* wurtzite MgTe (space group P63mc): HSE06@PBE computed E_g 3.28 eV; vs lab value: band gap 3.49 eV (β, wurtzite, direct)
* anti-CdI2-type Ag2F, -1% uniaxial strain along [1-100]: r2SCAN meta-GGA computed E_g 0.00 eV; vs lab value: unstrained Ag2F (hexagonal, P-3m1): band gap 0 eV (a metal, no gap)